## c-silicon, Na substitutional (Na_Si)
HSE06 results
distance from the Na atom to its nearest neighbour, Si (charge +2): 2.74 Å
displacement of the Na atom from the lattice site (charge +2): 0.42 Å